Simulation summary

r2SCAN+rVV10 gives S2 Sb1 Sr4 [No. 63] an electron mass (along a) of 0.25 m_e, an electron mass (along b) of 0.39 m_e and an electron mass (along c) of 0.91 m_e.
DFT (r2SCAN) predicts that Ba2Ti3O8 [C2/m] has an electron mass (along b) of 1.4 m_e, an electron mass (at 9° from c) of 5.8 m_e and an electron mass (at 9° from the normal to the bc plane) of 22 m_e.
DFT (r2SCAN) predicts that H1 K2 N1 O6 S2 [No. 15] has an electron mass (at 21° from [101]) of 0.54 m_e, an electron mass (along b) of 0.57 m_e and an electron mass (at 9° from [10−1]) of 0.58 m_e.
r2SCAN+rVV10 gives Cl19 Li1 Nb6 [No. 51] an electron mass (along c) of 8.7 m_e, an electron mass (along a) of 10 m_e and an electron mass (along b) of 15 m_e.
DFT (r2SCAN) gives Ag1 Au1 F6 Pd1 [No. 102] an electron mass (in the ab plane) of 1.1 m_e and an electron mass (along c) of 11 m_e.
DFT (r2SCAN) predicts that F6 K1 Rh1 Tl1 [No. 149] has an electron mass (in the ab plane) of 11 m_e and an electron mass (along c) of 19 m_e.
r2SCAN+rVV10 predicts that C6H3CsN2O6 [No. 2] has an electron mass (at 2° from [111]) of 1.6 m_e, an electron mass (at 13° from [01−1]) of 6.5 m_e and an electron mass (at 7° from a) of 22 m_e.
r2SCAN+rVV10 predicts that Cd1 F1 O2 Sb1 [No. 11] has an electron mass (at 2° from a) of 0.88 m_e, an electron mass (along b) of 1.5 m_e and an electron mass (at 2° from the normal to the ab plane) of 2.2 m_e.
r2SCAN+rVV10 predicts that BaGa2As2 [P2/m] has an electron mass (along b) of 0.14 m_e, an electron mass (normal to the bc plane) of 0.59 m_e and an electron mass (along c) of 1.1 m_e.
DFT (r2SCAN) predicts that Cs4Sr3F10 [I4/mmm] has an electron mass (in the ab plane) of 0.48 m_e and an electron mass (along c) of 0.81 m_e.
DFT (r2SCAN) predicts that alpha-Ho2Si2O7 has an electron mass (at 2° from the normal to the ab plane) of 0.52 m_e, an electron mass (at 17° from a) of 0.56 m_e and an electron mass (at 17° from the normal to the ac plane) of 0.57 m_e.
r2SCAN+rVV10 gives Ge1 I2 Tb1 Tm1 [No. 156] an electron mass (in the ab plane) of 0.23 m_e and an electron mass (along c) of 1.3 m_e.
r2SCAN+U predicts that Ca3 Mn3 O24 Sr5 Ti5 [No. 1] has an electron mass (at 11° from c) of 0.37 m_e, an electron mass (at 11° from the normal to the ac plane) of 0.38 m_e and an electron mass (along a) of 23 m_e.
r2SCAN+U gives Ba1 F6 K1 V1 [No. 156] an electron mass (along c) of 20 m_e.
DFT (r2SCAN) predicts that SrTiV2O8 [P-3m1] has an electron mass (in the ab plane) of 1.1 m_e and an electron mass (along c) of 3.3 m_e.
r2SCAN+U+rVV10 predicts that Cl7 Cs3 Ni1 [No. 127] has an electron mass (along c) of 3.5 m_e.
DFT (r2SCAN) gives Cd1 O2 Zn1 [No. 122] an electron mass (in the ab plane) of 0.11 m_e and an electron mass (along c) of 0.10 m_e.
r2SCAN+rVV10 predicts that CsRb(SH)2 [Pm] has an electron mass (along b) of 0.38 m_e, an electron mass (at 15° from [10−1]) of 0.40 m_e and an electron mass (at 9° from [101]) of 0.54 m_e.
DFT (r2SCAN) predicts that Bi4 Ni4 Zr3 [No. 121] has an electron mass (in the ab plane) of 0.89 m_e and an electron mass (along c) of 0.58 m_e.
r2SCAN+rVV10 gives Cl2 S4 Ta1 Tl5 [No. 38] an electron mass (along b) of 0.69 m_e, an electron mass (along a) of 1.0 m_e and an electron mass (along c) of 1.1 m_e.
DFT (r2SCAN) gives Se1 Zn1 [No. 160] an electron mass (in the ab plane) of 0.14 m_e and an electron mass (along c) of 0.13 m_e. When Se1 Zn1 (cubic, F-43m) is measured, the electron mass is 0.17 m_e and the electron mass is 0.16 m_e.
DFT (r2SCAN) predicts that K1 Na1 O2 Zn1 [No. 15] has an electron mass (at 2° from [10−1]) of 0.35 m_e, an electron mass (along b) of 0.38 m_e and an electron mass (at 15° from [101]) of 0.41 m_e.
DFT (r2SCAN) predicts that GeO2 [Cc] has an electron mass (at 14° from [10−1]) of 0.47 m_e, an electron mass (at 14° from [101]) of 0.49 m_e and an electron mass (along b) of 0.51 m_e.
r2SCAN+rVV10 gives Cd2 Cl9 Cs3 Mg1 [No. 164] an electron mass (in the ab plane) of 0.32 m_e and an electron mass (along c) of 0.35 m_e.
r2SCAN+U gives AlVO3 [Pnma] an electron mass (along b) of 1.4 m_e, an electron mass (along a) of 2.6 m_e and an electron mass (along c) of 9.1 m_e.
DFT (r2SCAN) predicts that Ag2 Al1 Ge1 S4 [No. 82] has an electron mass (in the ab plane) of 1.9 m_e and an electron mass (along c) of 3.5 m_e.
r2SCAN+U predicts that C1 Cr1 Na2 O7 Si1 [No. 11] has an electron mass (along b) of 1.7 m_e.
DFT (r2SCAN) predicts that RbH3Te [Pnnm] has an electron mass (along a) of 0.11 m_e and an electron mass (along c) of 1.3 m_e.
DFT (r2SCAN) gives La1 Nb1 Rh2 Sb2 [No. 31] an electron mass (along b) of 0.58 m_e, an electron mass (along a) of 0.63 m_e and an electron mass (along c) of 1.0 m_e.
DFT (r2SCAN) gives Ba1 N2 Zr1 [No. 122] an electron mass (in the ab plane) of 0.92 m_e and an electron mass (along c) of 11 m_e.
r2SCAN+rVV10 predicts that TaP2NCl12 [C2/c] has an electron mass (at 16° from [10−1]) of 3.3 m_e, an electron mass (at 10° from [101]) of 5.5 m_e and an electron mass (along b) of 8.6 m_e.
r2SCAN+rVV10 gives C28H24N2O4S4 [No. 2] an electron mass (at 35° from a) of 1.4 m_e, an electron mass (at 19° from [11−1]) of 4.8 m_e and an electron mass (at 12° from [111]) of 8.7 m_e.